First-principles data

r2SCAN predicts that a neutral vacancy on the Gd sublattice (V_{Gd}) in Ga6Gd (P4/nbm, tetragonal) (Gd-rich) has an energy of formation of 3.37 eV. r2SCAN gives a neutral vacancy on the Ti sublattice (V_{Ti}) in Ti3B4 (Immm, orthorhombic) (Wyckoff 4j, x = 0.5, y = 0, z = 0.19, titanium-rich growth) an energy of formation of 5.13 eV. r2SCAN+rVV10 gives a neutral vacancy on the Co sublattice (V_{Co}) in Bi3Co (P21/c, monoclinic) (Co-rich) an energy of formation of -0.18 eV. r2SCAN gives a neutral Ga vacancy in Y3Au7Ga4 (C2/m) (site 4i at 0.12 0 0.84, Ga-rich) an energy of formation of 0.92 eV. r2SCAN predicts that a neutral Ru vacancy in 6H-BaRuO3 (P63/mmc) (site 4f at 1/3 2/3 0.66, Ru-rich) has an energy of formation of 1.06 eV. r2SCAN predicts that a neutral C vacancy in Nb3Al2C (P4132) (C-rich) has an energy of formation of 2.00 eV. r2SCAN predicts that a neutral vacancy on the Al sublattice (V_{Al}) in Al2CaSiO6 (Cc, monoclinic) (under Al-rich growth conditions, 4a site at x = 0.01, y = 0.41, z = 0.52) has an energy of formation of 12.82 eV. r2SCAN predicts that a neutral vacancy on the Si sublattice (V_{Si}) in CaZn2Si2O7·H2O (Aea2, orthorhombic) (Si-rich) has an energy of formation of 12.66 eV. r2SCAN+rVV10 gives a neutral vacancy on the S sublattice (V_{S}) in delta-germanium disulfide (I41/acd, tetragonal) (Wyckoff position 32g (0.03, 0.01, 0.88), S-rich limit) an energy of formation of 1.37 eV. r2SCAN gives a neutral vacancy on the P sublattice (V_{P}) in CrP2 (chromium diphosphide) (C2/m, monoclinic) (4i, frac. coords. 0.4 0 0.1, μ_P at the P-rich limit) an energy of formation of 1.47 eV. r2SCAN predicts that a neutral vacancy on the Ru sublattice (V_{Ru}) in Al3RuSc2 (P63/mmc, hexagonal) (Ru-rich) has an energy of formation of 3.23 eV. r2SCAN+U gives a neutral vacancy on the Mn sublattice (V_{Mn}) in MnSr2O4 (I4/mmm, tetragonal) (Mn-rich) an energy of formation of 9.48 eV. r2SCAN predicts that a neutral vacancy on the Cd sublattice (V_{Cd}) in ZnCdSr2O2Se2 (P3m1, trigonal) (Cd-rich) has an energy of formation of 3.36 eV. r2SCAN predicts that a neutral O vacancy in SrCu2O3 (Cmmm) (site 4j at 0 0.17 0.5, O-rich) has an energy of formation of 2.64 eV. r2SCAN+U predicts that a neutral vacancy on the P sublattice (V_{P}) in MnH2CPO6 (C2/m, monoclinic) (P-rich) has an energy of formation of 9.41 eV. r2SCAN predicts that a neutral vacancy on the Mn sublattice (V_{Mn}) in MnPt (platinum manganese) (P4/mmm, tetragonal) (Mn-rich) has an energy of formation of 2.06 eV.